{"compound": "NaTlZnS2", "space_group": "C2/m, #12", "method": "PET-OMAD-S+D3(BJ) (machine-learned potential)", "VRH shear modulus G [GPa]": 13.89, "VRH-averaged elastic modulus E [GPa]": 37.17, "Poisson's ratio (Hill)": 0.338, "aggregate compressional wave velocity VP [km/s]": 3.227, "transverse wave speed cT in a polycrystalline solid [km/s]": 1.596, "Debye characteristic temperature from elastic data [K]": 191.1}
{"compound": "Ti6In2O", "space_group": "Fm-3m", "method": "HSE06", "ΔHf [eV per atom]": -0.8}
{"compound": "Mg4Cd2Te3S3", "space_group": "P1, #1", "method": "PET-OMAD-S+D3(BJ) (machine-learned potential)", "frequency of the lowest Γ-point optical mode (negative values denote imaginary frequencies) [cm-1]": 31.16}
{"compound": "Cs2MnF2Cl4", "space_group": "I4/mmm, #139", "method": "PBEsol", "largest local spin magnetic moment μ_spin [Bohr magnetons]": 2.521}
{"compound": "Ba3P2O8", "space_group": "R-3m", "method": "optB88-vdW", "calculated bandgap [eV]": 5.4}
{"compound": "HgMg5S4Te2", "space_group": "R3, #146", "method": "HSE06", "ΔHf [eV per atom]": -1.1}
{"compound": "CaWO4", "space_group": "I41/a", "system": "+2.25% shear strain between [001] and [110]", "method": "HSE06", "calculated bandgap [eV]": 5.7}
{"compound": "NaLi3B2F10", "space_group": "C2/m, #12", "system": "(001) biaxial strain, ε∥ = +1%, ε⊥ = 0", "method": "PBEsol", "calculated lowest direct band-gap energy E_dir [eV]": 7.345}
{"compound": "Sc4AlIn3O12", "space_group": "P-1, #2", "method": "SevenNet-0+D3(BJ) (machine-learned potential)", "remark": "doubtful: the cell and its end members may not have kept one structure", "mixing enthalpy with respect to Pnma ScAlO3 and Pnma ScInO3 [meV per atom]": 19.01}
{"compound": "LaMnCoP2", "space_group": "I-4m2, #119", "method": "PBEsol", "remark": "without LO-TO splitting", "maximum zone-center phonon frequency (no LO-TO splitting) [cm-1]": 437}
{"compound": "RbMgSbI6", "space_group": "P312, #149", "system": "at p = 8 GPa", "method": "PBEsol", "frequency of the lowest Γ-point optical mode (negative values denote imaginary frequencies) [cm-1]": -45.36, "mean clamped-ion dielectric constant": 6.248, "long-wavelength refractive index n∞ averaged over polarisation directions": 2.500, "optical anisotropy Δn (ne − no)": -0.061}
{"compound": "Er3InO", "space_group": "Pm-3m, #221", "method": "WC", "net magnetization [μ_B/atom]": 1.4}
{"compound": "rock-salt GaTe", "space_group": "Fm-3m", "method": "HSE06", "calculated bandgap [eV]": 0.0, "measured": "GaTe (layered, C2/m): band gap 1.8 eV (0 K)"}
{"compound": "PtNi5", "space_group": "P4/mmm, #123", "system": "keeping the CoNi5 lattice", "method": "LDA", "mean density of states in a window of roughly ±0.2 eV centred on EF [states/eV per atom]": 1.629, "electron spin polarization in an energy window around EF [%]": -69.89, "largest local spin magnetic moment μ_spin [Bohr magnetons]": 0.624}
{"compound": "NbCu", "space_group": "P4/mmm, #123", "method": "r2SCAN", "mass density [g/cm3]": 8.791, "mean nearest-neighbour distance [Å]": 2.750, "lattice constant a [Å]": 2.750, "unit cell dimension c [Å]": 3.908, "avg. NN distance at the Cu site (12 neighbors) [Å]": 2.754}
{"compound": "In3AlAs2Sb2", "space_group": "P3m1, #156", "method": "PBEsol", "ΔHf [eV per atom]": -0.1}